First-principles data

aqueous cleavage of the Si-Si bond of Si(OSiH3)(SiH3)(OH)-SiH3 (a cluster model of silicon with oxygen) by water, associative mechanism, in pure water, 3 extra water molecules treated explicitly by LC-ωPBE-D3(BJ)/SMD//B3LYP-D4 (remark: this method missed its lab check) => relative Gibbs energy of the pre-reactive complex (25 °C, separated reactants as zero) 16.5 kJ mol⁻¹, Gibbs free energy of the first intermediate (adduct) relative to the separated reactants at 25 °C 84.4 kJ mol⁻¹, G(TS2) − G(separated reactants) for the Si–Si bond-breaking step at 25 °C 97.4 kJ mol⁻¹, Gibbs free energy change at 25 °C from the separated reactants to the second intermediate, with the bond broken and a new group bonded to the central atom 86.6 kJ mol⁻¹, ΔG of the product complex vs. separated reactants (25 °C) -91.6 kJ mol⁻¹